Simulation summary

## substitutional defect S_Se in an unsupported GaSe sheet one monolayer thick
r2SCAN+rVV10 with spin–orbit coupling results
remark: such values missed their lab check
transition level ε(0/2−) measured from the VBM: 3.13 eV
transition level ε(0/2−) measured down from the CBM: -0.56 eV
(0/-2) transition level referenced to vacuum: -2.92 eV

## gas-phase electron–AgCl(NH3) collision process yielding the Ag(NH3)⁺ fragment ion, a neutral Cl atom and 2 free electrons
CCSD(T)//ωB97X-D3(BJ) results
remark: not checked against measurements
reaction threshold energy from thermochemistry at 0 K: 10.06 eV

## monoclinic HfO2 in P21/c, Ti on Hf's site, neutral
DFT (PBEsol) results
smallest eigenvalue of the on-site force-constant matrix of Ti: 16.7 eV/Å²
middle eigenvalue of the on-site force-constant matrix of Ti: 18.3 eV/Å²
Ti self-force constant along the stiffest principal axis: 19.6 eV/Å²

## gas-phase protolysis Ir(MeCp)(cod) + CH3OH → Ir(CH3O)(cod) + MeCpH, MeCpH: 1-methylcyclopentadiene, cod: 1,5-cyclooctadiene
PW6B95-D3(BJ)//ωB97X-D3(BJ) results
remark: the same calculation in ωB97M-V missed its lab check on activation energies; the saddle lies below the separated products; part of the path wasn't followed, so the barrier may be higher
enthalpy of the singlet transition state relative to the separated reactants at 298 K: 110.6 kJ/mol

## B2H6/hydroxylated bixbyite Y2O3(111), bridging OH density 3.1 nm⁻², undissociated, 0.52 molecules/nm²
r2SCAN+rVV10 results
remark: at best metastable, as a reacted form is lower in r2SCAN+rVV10
d_min(H_ads-Y_surf): 2.76 Å
largest Δr(B–H) upon adsorption: 0.015 Å

## bare TiN(100) surface, reaction Ru(tmm)(CO)3 → Ru(tmm)(CO)2* + CO* (Ru(tmm)(CO)3 = tricarbonyl(trimethylenemethane)ruthenium) at a full inhibitor layer of pyridine (bound by pyridine → C5H4N* + ½ H2; 4.5 per nm²), in-plane cell area 1.78 nm²
r2SCAN+rVV10 results
remark: an unconfirmed saddle; its electronic state is in doubt
reacting Ru-C distance at the transition state: 3.04 Å
reacting C-Ti distance at the transition state: 6.78 Å

## the gas-phase dissociative electron attachment e⁻ + SiH(NMe2)2 → SiH(NMe2)⁻ + NMe2
B2GP-PLYP-D3(BJ)//ωB97X-D3(BJ) results
remark: not checked against measurements
reaction threshold energy from thermochemistry at 0 K: 2.22 eV

## polar orthorhombic (Pca21) HfO2 with Sc on 6.25% of the cation sites and compensating vacancies on 1.56% of the O sites, (111) film at -1% biaxial strain, one quasi-random Hf30Sc2O63 cell
DFT-LDA results
remark: not checked against measurements
lattice parameter a: 5.149 Å
lattice constant b: 4.955 Å
c-axis length: 5.001 Å

## 3C-SiC in F-43m, Ca on Si's site, charge +1, 3 unpaired electrons, no free-carrier scattering, 1e20 defects/cm³
HSE06 (partly with r2SCAN force constants) + T-matrix and Boltzmann transport results
remark: the same calculation in r2SCAN missed its lab check on dopants that give free carriers; leaves out scattering by the defect's spin or reorientation; from a small supercell, whose images affect the defect strongly
average inverse relaxation time for phonon-defect scattering at 2 THz (mass term only): 0.012 ns⁻¹
average inverse relaxation time for phonon-defect scattering at 3 THz (mass term only): 0.071 ns⁻¹
average inverse relaxation time for phonon-defect scattering at 4 THz (mass term only): 0.27 ns⁻¹
average inverse relaxation time for phonon-defect scattering at 6 THz (mass term only): 2.3 ns⁻¹
average inverse relaxation time for phonon-defect scattering at 8 THz (mass term only): 17 ns⁻¹
average inverse relaxation time for phonon-defect scattering at 12 THz (mass term only): 20 ns⁻¹

## ruthenium monosilicide in Pm-3m, substrate-free layer, 0.76 nm thick, parallel to the (111) plane, 9 atomic layers, Si-terminated on both sides, T = 300 K, transport along [10-1]
PBEsol + non-self-consistent spin-orbit coupling on rescaled r2SCAN geometries results
remark: not checked against measurements
conductance per unit width in the ballistic limit: 6.41 G₀/nm
ballistic conductance per unit area: 0.657 ×10¹⁵ S/m²
Sharvin conductance per unit area relative to the bulk value: 1.52
CRTA conductivity divided by the bulk value at identical τ: 0.854

## scission of chemisorbed SiF into F and Si adatoms on Si-terminated Mo3Si(110)
rev-vdW-DF2 results
fluorine-silicon distance in the activated complex (bond being broken): 1.85 Å
magnitude of the TS imaginary frequency with the slab atoms held fixed: 149 cm⁻¹
net Bader charge of the adsorbate at the transition state: -0.48 e
change in forward activation energy on including zero-point energy: -0.03 eV

## the reaction Ru(CO)2* → Ru(CO)* + CO* on Ru(10-15)
harmonic transition-state theory on RPBE//rev-vdW-DF2 results
log10 of the forward rate coefficient in s⁻¹ at 200 °C: 11.8
log10 of the forward rate coefficient in s⁻¹ at 300 °C: 11.9
log10 of the forward rate coefficient in s⁻¹ at 400 °C: 12.0
log10 of the site-normalized backward rate constant in s⁻¹ at unit coverages, 300 °C: 13.1

## Ti(N(CH3)2)2Cl2 + Al(CH3)2Cl → Ti(N(CH3)2)2Cl + Al(CH3)2Cl2 (all species adsorbed on γ-TiAl(110), Al termination)
RPBE//rev-vdW-DF2 results
remark: this method puts whole depositions too far uphill
reaction energy at infinite separation of the adsorbed species: -0.20 eV

## β-Si3N4(0001) with 6.0 OH and 6.0 NH per nm², reaction O-[C4H12NSi]* + HfCl4 → O-HfCl3* + [C4H12NSi]Cl at a full inhibitor layer of bis(dimethylamino)dimethylsilane (bound by SiMe2(NMe2)2 + H* → SiC4H12N* + C2H7N; 2.0 per nm²), less one molecule per cell,, 1.50 nm² cell
r2SCAN+rVV10 results
remark: the slab has a lower form
Bader charge of the reacting O atom at the transition state: -1.54 e
Bader charge of the reacting Si atom at the transition state: 2.85 e
Bader charge of the reacting Hf atom at the transition state: 2.55 e
Bader charge of the reacting Cl atom at the transition state: -0.64 e

## zinc-blende ZnS, Sb_S defect
DD-RSH-CAM results
remark: a further charge may be stable; this method missed its lab check
maximum stable charge state, q_max: 3 e
minimum stable charge state: -1 e

## TaF2Cl + F channel of gas-phase TaF3Cl dissociation
r2SCAN-D4//ωB97X-D3(BJ) results
remark: not checked against measurements
0 K bond dissociation energy: 5.97 eV

## the gas-phase protolysis Al(CH3)2Cl + HN(CH3)2 → Al(N(CH3)2)(CH3)2 + HCl
ωB97X-D3(BJ) results
entropy change of the reaction at 298 K and 1 bar: -33.9 J/(mol K)
ΔZPE_rxn: -12.2 kJ/mol

## decomposition of surface-bound NHN to surface-bound N2 and hydrogen adatom on Rh(211)
harmonic transition-state theory on r2SCAN+rVV10//rev-vdW-DF2 results
remark: the same calculation in rev-vdW-DF2 missed its lab check on barriers; the barrier may be far too high, as the path may not begin at the reactant's lowest pose; the slab's lower magnetic state isn't used
log10 of the forward rate coefficient in s⁻¹ at 200 °C: 5.6
log10 of the forward rate coefficient in s⁻¹ at 300 °C: 7.1
log10 of the forward rate coefficient in s⁻¹ at 400 °C: 8.2
log10 of the site-normalized backward rate constant in s⁻¹ at unit coverages, 300 °C: -0.8

## non-crystalline In2O3, O atom (neighbours In at 2.10 Å (which has 5 O), In at 2.20 Å (6 O), In at 2.24 Å (6 O), In at 2.27 Å (5 O)), defect-free, melt-quenched sample 2, broadened by 1 eV, energy scale aligned to the experimental peak of ZnO
LAK with a full core hole on r2SCAN geometries results
remark: not checked against measurements; a learned potential made the glass
oxygen K-edge photoabsorption cross section at peak 1 of 2: 1.35 Mb
σ_peak (O K-edge, 2nd of 2 peaks): 0.65 Mb

## Sb-doped 3C-SiC (F-43m) with 3.12% of the Si sites substituted (1.5×10²¹ cm⁻³), periodic dopants in the neutral charge state, lattice vectors of the r2SCAN-relaxed undoped host, spin-orbit effects omitted
TASK on r2SCAN geometries results
remark: not checked against measurements
Fermi level relative to the conduction band minimum of the undoped host at the same electron concentration with a jellium background: 0.691 eV

## [Ru(P2O7)(H2O)4]⁻(aq), octahedral, doublet, ligand bound by 2 phosphoryl O; ligand, in any protonation state: pyrophosphate
B3LYP-D4/C-PCM with no outer waters results
harmonic frequency of the highest-energy normal mode: 3793 cm⁻¹

## electron-attachment-induced fragmentation of vapor-phase Zr(SiH3)Cl3 into Zr(SiH3)Cl2⁻ and neutral Cl
r2SCAN-D4//ωB97X-D3(BJ) results
remark: not checked against measurements
reaction threshold energy from thermochemistry at 0 K: 3.36 eV

## (2×1) Si(001) with H termination everywhere else, band of the bend of SiH bonded to Cl and two Si (the higher in wavenumber of 2 such; one mode per cell) at the reacting site before the step Cl* + H* → HCl(g) (with both atoms from the first of two neighbouring top atoms that aren't dimerised (SiH-Cl and GeH-H); each site atom also has an outer H), 2.4 nm² per periodic cell
r2SCAN+rVV10 results
remark: not checked against measurements; this method's intensities are noisy on Si and Ge, and weak ones by twofold or more
IIR per cell (E ⊥ surface): 18 km/mol

## gas-phase reaction Al(MeCp)I2 → Al(MeCp)I + I
a collision-limit estimate on CCSD(T)//PBE0-D3(BJ) with Lindemann falloff results
remark: not checked against measurements
upper-limit log10 k (k in s⁻¹) at 300 °C with 100 Pa of N2 as bath gas: -11.9

## gaseous Nb(NH2), name: amidoniobium
ωB97M-V//ωB97X-D3(BJ) results
Nb 5s contribution to the hole orbital after ionisation without geometry relaxation: 74 %
Nb 4d contribution to the hole orbital after ionisation without geometry relaxation: 21 %
fraction of the orbital vacated by vertical ionization not spanned by the occupied free-atom shells: 4 %
hole-orbital RMS radius (vertical ionisation): 1.9 Å

## amorphous SiO2 with Si-bound CH3 groups at an areal density of 4.1 nm⁻², (cyclopentadienyl)tris(dimethylamido)hafnium adsorbed, surface cell area 1.45 nm², p = 10 Pa
transition-state theory on r2SCAN+rVV10 results
remark: not checked against measurements; one patch of a glass that a learned potential made; the slab may have a lower form
log10 of the equilibrium fractional coverage by the intact molecule at 250 °C, ignoring reactions: -8.3

## W(110) (clean surface), MoCl5 adsorbed on a full inhibitor layer of ethanol (bound by EtOH → C2H5O* + ½ H2; 6.7 per nm²), in-plane cell area 1.48 nm²
optB88-vdW//r2SCAN+rVV10 results
remark: not checked against measurements; the adsorbed precursor is ionized, so this holds only at about one per cell
molecular ΔE_ads (negative for binding): -1.95 eV

## layer of adsorbed SiF on Si-terminated HfSi(210) (lattice parameters b < c < a), slab cell with a surface area of 1.07 nm²
r2SCAN+rVV10//rev-vdW-DF2 results
remark: not checked against measurements; at best metastable in rev-vdW-DF2
E_f/adsorbate (mean) at 0.9 per nm², gas references HF, SiH4 and H2: -1.12 eV

## gas-phase ligand-exchange reaction SiBr4 + Si2H6 → SiHBr3 + SiH3SiH2Br
r2SCAN-D4//ωB97X-D3(BJ) results
remark: not checked against measurements
enthalpy of the singlet transition state relative to the separated reactants at 298 K: 161.8 kJ/mol

## rock-salt LaTe in Fm-3m, r2SCAN structure
DFT (PBEsol) results
remark: without dispersion, so weakly bound layers or chains may lie too far apart
ballistic-limit conductance per cross-sectional area, current crossing the (001) plane: 0.495 ×10¹⁵ S/m²
ballistic-limit conductance per cross-sectional area, current crossing the (110) plane: 0.539 ×10¹⁵ S/m²
ballistic-limit conductance per cross-sectional area, current crossing the (111) plane: 0.554 ×10¹⁵ S/m²

## a-Al2O3 with a surface OH coverage of 7.2 per nm², reaction O-H* + HBpin → O-B(pin)* + H2 (HBpin = pinacolborane), in-plane cell area 1.11 nm²
HSE06-D3(BJ)//r2SCAN+rVV10 results
remark: not checked against measurements; one patch of a glass that a learned potential made; other bonds change too; the slab has a lower form
reaction energy from the separated reactants to the adsorbed products: -1.75 eV
overall reaction energy, separated reactants to separated products: -1.62 eV
energy required to desorb the gaseous product: 0.12 eV

## non-crystalline InGaZnO4, Zn atom (neighbours O at 1.96, 2.08 and 2.12 Å; H at 1.62 Å; nearest metal Zn at 2.88 Å; 1.62 Å from the defect) at an O vacancy holding one H (charge -1; as H on metal; the missing O was bonded to 1 In, 1 Ga and 1 Zn; nearest metals Ga at 1.4 Å, In at 1.7 Å, Zn at 2.2 Å, Zn at 3.3 Å and In at 3.5 Å)
LAK on r2SCAN geometries results
remark: such values missed their lab check; a learned potential made the glass; metals trap two of the electrons, and in HSE06 such forms are almost never as stable as charge +1
⁶⁷Zn quadrupolar coupling constant C_Q: 21.9 MHz
electric field gradient asymmetry parameter: 0.14